DFT results

When the gas-phase reaction MoF3Cl2 → MoF2Cl2 + F is calculated with a collision-limit estimate on CCSD(T)//PBE0-D3(BJ) (remark: not checked against measurements), the log10 of an upper bound on the high-pressure rate constant in s⁻¹ (200 °C) is -21.4, the log10 of an upper bound on the high-pressure rate constant in s⁻¹ (300 °C) is -14.7 and the log10 of an upper bound on the high-pressure rate constant in s⁻¹ (400 °C) is -10.0.
When the gas-phase reaction LaCp2Br → LaCp2 + Br is calculated with a collision-limit estimate on ωB97M-V//PBE0-D3(BJ) (remark: not checked against measurements), the log10 of an upper bound on the high-pressure rate constant in s⁻¹ (200 °C) is -36.1, the log10 of an upper bound on the high-pressure rate constant in s⁻¹ (300 °C) is -27.1 and the log10 of an upper bound on the high-pressure rate constant in s⁻¹ (400 °C) is -20.7.